Computed values

* amorphous hafnium-silicon-oxygen (16.7 at.% Hf, 16.7 at.% Si and 66.7 at.% O), Y_Hf, site-averaged: DFT (r2SCAN) (remark: the same calculation in HSE06 failed its lab check; a learned potential made the glass) (0/-) CTL above the VBM 0.54 eV